compound & space group & case & method & remark & result \\
\hline
amorphous HfO$_{2}$ with 6.7 OH/nm² & - & band of the bend of OH bonded to two Hf (the 3rd highest in wavenumber of 3 such; one mode per cell) at the reacting site before the step O-H* + SiMe3(NMe2) → O-SiMe3* + HNMe2, 1.2 nm² cell & PBEsol & such values missed their lab check in r2SCAN+rVV10; one small patch, and a learned potential made the glass & harmonic vibrational frequency 743 cm-1 \\
amorphous In-Ga-Zn oxide (In:Ga:Zn = 1:3:2) & - & O atom (neighbours Ga at 1.82 Å (which has 4 O), Zn at 1.90 Å (4 O), In at 2.18 Å (5 O); 3.05 Å from the defect) at an O vacancy (charge 0; the missing O was bonded to 2 Ga and 1 Zn; nearest metals Ga at 1.7 Å, Ga at 1.7 Å, Zn at 2.8 Å, Ga at 3.2 Å and Ga at 3.3 Å), 1 eV broadening, energy scale calibrated to ZnO's measured peak & r2SCAN with half a core hole & not checked against measurements; a learned potential made the glass & oxygen K-edge photoabsorption cross section at peak 1 of 2 0.75 Mb; O K-edge XANES peak height (absolute cross section, 2nd of 2 peaks) 1.20 Mb \\
a Ga dangling bond (backed by two As and one O) near the interface of Al2O3 on cation-terminated In0.5Ga0.5As(001) & - & 0.5 Å into the In0.5Ga0.5As from interface 1, the upper cation-terminated (001) face of In0.5Ga0.5As against Al2O3, total charge 0, reaction: Ga-H → bare Ga + H on a nearby anion & HISS + transition-state theory with a kT/h prefactor & one path at one site in one model; not checked against measurements & log10 of the zero-point-energy-corrected forward reaction frequency in Hz (s⁻¹) at 125 °C -3.9; log10 of the zero-point-energy-corrected forward reaction frequency in Hz (s⁻¹) at 400 °C 3.2; log10 of the backward rate constant in s⁻¹, including ZPE correction, at 125 °C 9.5; log10 of the backward rate constant in s⁻¹, including ZPE correction, at 400 °C 11.1 \\
SrTiO$_{3}$ glass & - & reaction Ti-O + HCl → Ti-Cl + H-O of one molecule with one Ti-O bond, mean over 3 typical bonds & r2SCAN on r2SCAN+rVV10 geometries & the same calculation in r2SCAN+rVV10 missed its lab check on reaction energies; a learned potential made the glass; the search is unsure in glasses with a metal; at some sites the attacked bond doesn't fully break; at some sites it includes a lasting rearrangement of the glass & reaction energy ΔE referenced to the isolated molecule and the bare glass, negative if favorable 0.40 eV \\
4H-silicon carbide & - & rhenium-on-silicon substitution (ReSi), 4H polytype, charge +1, spin 1, on the quasi-cubic site of Si, about C3v symmetry, nucleus: Si with 4 C at 1.88 to 1.90 Å, 3.16 Å from the atom with the most spin, mean of 9 alike & DD-PBE0 on HSE06 geometries & - & local spin population from Voronoi analysis 0.024 electrons \\
C & Fd-3m & Mg on C's site next to a vacancy of C, charge +1, spin 3/2, about C2h symmetry, nucleus: C with 3 C at 1.49 to 1.51 Å and 1 Mg at 2.10 Å, with the most spin, mean of 2 alike & DD-PBE0 on HSE06 geometries & a state with opposed spins is lower; the ground state is unsure & ¹³C Fermi contact term a 41.7 MHz; axial component b of the carbon-13 hyperfine tensor (A∥ = a + 2b) 18.7 MHz; local spin population from Voronoi analysis 0.490 electrons \\
bare Ga$_{2}$O$_{3}$(010) in its β phase & - & ordered monolayer of the thiol C8H18S (R-SH → RS* + H*, R = octyl, H* on a surface anion), 1.46 molecules per nm², 1 per cell & rev-vdW-DF2 & this kind of calculation missed its lab check; such tilts were far too large & chain tilt with respect to the substrate normal 87 deg \\
gaseous GeCl2(OtBu) & - & name: (tert-butoxo)dichlorogermanium & binary-encounter-Bethe (BEB) theory on G0W0 levels//ωB97X-D3(BJ) & not checked against measurements & electron energy at the ionization cross section maximum 72 eV \\
Ni at a (11-23)[1-100] STGB in hcp Ru & - & 1.21 solute atoms per nm² & RPBE & the same calculation in r2SCAN missed its lab check & energy change on moving the solute from its most stable bulk Ru site to the most stable segregation site (negative if bound) -0.36 eV \\
Bi$_{3}$SbTe$_{6}$ & R-3m & interstitial lithium (Li$_{\mathrm{i}}$), an ordered alloy & r2SCAN+rVV10 & - & QTAIM charge of the Li atom with the defect in the +1 charge state 0.88 e \\
CH3 adsorbed on Mo(321) precovered with 7.2 CH3 per nm² & - & 1.11 nm² cell & rev-vdW-DF2 & the search may have missed a lower arrangement of the layer & net Bader charge of the adsorbate -0.47 e; ΔΦ$_{ads}$ -0.09 eV; wavenumber of the stiffest harmonic adsorbate mode 2983 cm-1 \\
first intermediate on the reaction path for Si–N cleavage by H$_{2}$F$_{3}$⁻(aq) in SiCN modeled as the Si(CH$_{3}$)$_{2}$(NH$_{2}$)-NHSiH$_{3}$ cluster & - & 3 further explicit waters, etchant at 1 mol/L, associative path; at this point: adduct & ωB97M-V/SMD//B3LYP-D4 & - & Wiberg bond order between the central Si and the leaving N 0.75; net atomic charge of the silicon centre from intrinsic atomic orbitals 1.63 e; net atomic charge of the leaving N from IAO population analysis -1.16 e; Wiberg bond index of the newly formed Si–F bond 0.45 \\
non-crystalline In–Ga–Zn oxide with [In]:[Ga]:[Zn] = 3:1:2 & - & In atom (neighbours O at 2.06, 2.06, 2.11, 2.22 and 2.25 Å; nearest metal Zn at 3.11 Å; 2.53 Å from the defect) at interstitial H (charge +1; as a hydroxyl; nearest metals Zn at 2.5 Å, In at 2.5 Å, In at 2.8 Å, In at 2.9 Å and Ga at 2.9 Å) & r²SCAN & not checked against measurements; a learned potential made the glass; without the cell's charged background, about 0.2 eV higher per unit of positive charge; with the core hole its sign may differ & In 1s XPS binding energy shift (initial-state approximation) referenced to the mean of all In sites in the defect-free film 0.61 eV; initial-state In 1s core-level shift (CLS) from the same atom's binding energy in the pristine structure 0.21 eV \\
indium gallium zinc oxide & R3m & lithium-on-zinc substitution (LiZn), ordered model, charge -1 & r²SCAN & - & on-site spring constant k$_{min}$ of lithium in the most compliant direction 4.0 eV/Å²; intermediate principal value of the onsite force-constant tensor Φ$_{ii}$ of the lithium atom 4.2 eV/Å²; largest eigenvalue of the on-site force-constant matrix of Li 4.2 eV/Å² \\
aqueous cleavage of the Ge-Ge bond of GeH-Ge at a corner of a ten-atom cage cut from germanium and capped with H, as on a (111) face (a cluster model of germanium) by HF & - & 3 further explicit waters, etchant at 1 mol/L, dissociative path & LC-ωPBE-D3(BJ)/SMD//B3LYP-D4 & this method missed its lab check; ωB97M-V's barriers for Ge and SiGe are far above those from measured etch rates & maximum Gibbs energy rise from the reactants or any minimum to a later transition state at 25 °C 178.7 kJ/mol; log10 of the per-bond transition state theory rate in s⁻¹ at 25 °C in 1 M etchant -18.5 \\
rutile titanium dioxide & - & palladium-on-titanium substitution (PdTi), charge +2, spin 1, about Cs symmetry, nucleus: Pd with 6 O at 1.94 to 1.97 Å, part of the defect, 1.94 Å from the atom with the most spin & DD-PBE0 on HSE06 geometries & a lower, rearranged state exists & local spin population from Voronoi analysis 0.194 electrons \\
vapor-phase SiCl₂ insertion into a bond of WBr₅ producing W(SiBrCl₂)Br₄ & - & - & ωB97M-V//ωB97X-D3(BJ) & this method missed its lab check on transition metals' reaction enthalpies; strong spin-orbit coupling is left out; the bond is only partly broken in the product & ΔH$_{rxn}$ at 298 K -157.0 kJ/mol; Gibbs free energy change for the reaction at 100 °C and 1 bar -86.2 kJ/mol; Gibbs free energy change for the reaction at 200 °C and 1 bar -66.5 kJ/mol; Gibbs free energy change for the reaction at 300 °C and 1 bar -46.9 kJ/mol; Gibbs free energy change for the reaction at 400 °C and 1 bar -27.3 kJ/mol \\
reactant complex of the gas-phase ligand exchange Sc(N(CH3)2)3 + Si2H6 → ScH(N(CH3)2)2 + CH3N(CH3)SiH2SiH3 & - & singlet & PW6B95-D3(BJ)//ωB97X-D3(BJ) & not checked against measurements & 298 K enthalpy referenced to the isolated reactants -44.8 kJ/mol \\
AuAl2 & Fm-3m & Zr migration by the vacancy mechanism, on Al's site, paired with a vacancy of Al & r²SCAN & - & Bader atomic charge of zirconium in the transition-state configuration 1.50 e; magnetic moment of Zr at the transition state 0 μB; relaxation volume at the saddle point 5.3 Å3; d$_{min}$(Zr-Al) at the TS 2.78 Å; d$_{min}$(Zr-Au) at the TS 2.83 Å \\
zinc-blende ZnSe & - & vacancy–hydrogen complex (V$_{\mathrm{Zn}}$–H$_{\mathrm{i}}$), charge -1, atom: Se with 3 Zn at 2.39 to 2.40 Å, 2.3 Å from the defect & HSE06 ΔSCF on r2SCAN geometries & such values missed their lab check, which had only other elements & Se 3d core-level binding energy shift from the defect-free crystal -1.02 eV \\
HfZrO4 & Pc & F on O's site next to W on Hf's site, polar orthorhombic phase, Hf and Zr in alternate (001) planes, charge 0, spin 3/2, on the O site with 2 Hf and 1 Zr at a mean 2.11 Å, about C1 symmetry, nucleus: W with 5 O at 2.04 to 2.16 Å and 1 F at 2.20 Å, part of the defect and with the most spin & r2SCAN on HSE06 geometries & transition-metal guests' couplings missed their lab check; the orbital term is left out, and may be large; the isotropic part lacks core polarization; in a test radical the isotropic part was over 25% off the all-electron value & axial hyperfine parameter b for ¹⁸³W (with A∥ = a + 2b) 2.92 MHz \\
SiH2CH3 adsorbed on Si-terminated CoSi2(111) precovered with 3.4 (EtCp) per nm² & - & 1.49 nm² cell & optB88-vdW//rev-vdW-DF2 & the same calculation in rev-vdW-DF2 missed its lab check on clean surfaces; the layer has a lower arrangement that the search missed & E$_{form}$ (ref. CH$_{4}$(g), SiH$_{4}$(g), H$_{2}$(g)) -0.25 eV \\
zinc-blende gallium arsenide & F-43m & gallium–oxygen complex (GaAs–OAs), charge 0, spin 1/2, about C1 symmetry, nucleus: As with 4 Ga at 2.44 to 2.60 Å, 3.8 Å from the atom with the most spin & HSE06 & - & arsenic-75 quadrupolar coupling constant C$_{Q}$ -16.1 MHz; quadrupole asymmetry parameter 0.34; local spin population from Voronoi analysis 0.026 electrons; integrated s spin density inside the atomic PAW sphere 0.002 electrons; local p-channel spin population (PAW-sphere projection) 0.012 electrons \\
extra Ir atom in amorphous phosphosilicate with eight Si per P & - & charge -1, Fermi level at mid-gap, mean over cells' lowest sites & HSE06 on r2SCAN geometries & not checked against measurements; the glass is a bond-switching model & E$_{sol}$ vs. isolated Ir atom -0.95 eV \\
uncovered monoclinic WO$_{3}$ (001) & - & etch step CCl4(g) → CCl3 (near the surface, with no covalent bond to it) + Cl (on 1 W), where the CCl3 is held as a cation (CCl4 breaking its C-Cl bond), 1.08 nm² cell & transition-state theory on HSE06-D3(BJ)//r2SCAN+rVV10 & not checked against measurements; the saddle may be that of another motion & log10(rate/s⁻¹) per free site, from the gas at 1 Torr and 25 °C -15.9; log10(rate/s⁻¹) per free site, from the gas at 1 Torr and 250 °C -8.2; log10(rate/s⁻¹) per free site, from the gas at 1 Torr and 600 °C -4.0; log10 of the first-order rate constant in s⁻¹ for reaction of the adsorbed reactant at 25 °C -13.9; log10 of the first-order rate constant in s⁻¹ for reaction of the adsorbed reactant at 250 °C -2.4; log10 of the first-order rate constant in s⁻¹ for reaction of the adsorbed reactant at 600 °C 3.7 \\
non-crystalline In–Ga–Zn oxide with [In]:[Ga]:[Zn] = 1:1:2 & - & Ga atom (with a share of the trapped electrons; neighbours O at 1.94, 1.98 and 2.00 Å; nearest metal Zn at 2.49 Å; 4.29 Å from the defect) at interstitial H (charge -1; as a hydroxyl; nearest metals Zn at 2.4 Å, Zn at 2.5 Å, Zn at 2.6 Å, Zn at 2.7 Å and In at 2.8 Å) & HSE06 ΔSCF on r2SCAN geometries & not checked against measurements; a learned potential made the glass; it may ionize in a larger cell; metals trap two of the electrons, and in HSE06 such forms are almost never as stable as charge +1; without the cell's charged background, about 0.2 eV higher per unit of positive charge & ΔE$_{B}$(Ga 2p) with respect to the pristine-film Ga average -0.79 eV \\
GaN(0001) with F at three quarters of a monolayer relative to the top Ga layer & - & reaction Ga* + F* + HCOOH(g) → Ga(HCOO)* + HF(g) at a top Ga atom (originally bonded to 3 N and 3 F), 1.40 nm² cell & RPBE//r2SCAN+rVV10 & not checked against measurements; the polar slab has an unscreened field & reaction energy of ligand uptake -0.81 eV \\
CH3 adsorbed on Si-terminated NbSi2(10-12) precovered with 16.9 Nb per nm² & - & 1.53 nm² cell & optB88-vdW//rev-vdW-DF2 & the same calculation in rev-vdW-DF2 missed its lab check on clean surfaces; the surface itself rearranges; the layer rearranges into a lower form than its reference; an adsorbed state may be short-lived; the layer is metastable & adsorption energy E$_{ads}$ (negative = bound) -2.68 eV; coverage-induced change in adsorption energy from the clean surface (positive if weaker) -0.20 eV \\
zirconium nitride & Fm-3m & iron-on-zirconium substitution (FeZr), rich limits set by the pure elements or spontaneous vacancies, ignoring other compounds & r²SCAN & not checked against measurements & heat of solution of bulk iron at the Zr-rich limit 3.16 eV; heat of solution of bulk iron at the N-rich limit 0.94 eV \\
2H-MoSe2 (P63/mmc) with Sb on 1% of the Se sites (3.2×10²⁰ cm⁻³) & - & bulk layered crystal, periodic array of neutral dopants, at the undoped r2SCAN+rVV10 lattice, no spin-orbit coupling & TASK on r2SCAN+rVV10 geometries & the same calculation in HSE06 missed its lab check & conductivity effective mass of the undoped host with the same number of holes in the rigid-band model 0.909 m0; unscreened plasma energy E$_{p}$ for an equal density of holes in the frozen band structure of the undoped crystal 0.700 eV \\
amorphous SiO$_{2}$ with 4.1 OH/nm² & - & band of the bend of OH bonded to Si (mixed with the motion of the slab's own bonds; Si-O stretch of OH bonded to Si; the 2nd highest in wavenumber of 3 such; one mode per cell) at the reacting site before the step O-H* + SiMe3(OEt) → O-SiMe2(OEt)* + CH4, 1.5 nm² cell & r2SCAN+rVV10 & such values missed their lab check in r2SCAN+rVV10; one small patch, and a learned potential made the glass; less sure, as it couples to atoms that were held & harmonic vibrational frequency 870 cm-1 \\
Ge(100)-(2×1), with one SH and one H on each dimer, and every SH on the same side of the row & - & band of the bend of SH bonded to Ge (2 modes per cell) at the reacting site before the step S-H* + MoO2Cl2 → S-MoO2Cl* + HCl, 1.3 nm² cell & r2SCAN+rVV10 & - & position of the band's lowest-lying mode in the harmonic approximation 729 cm-1; harmonic frequency ω of the band's highest-frequency mode 736 cm-1 \\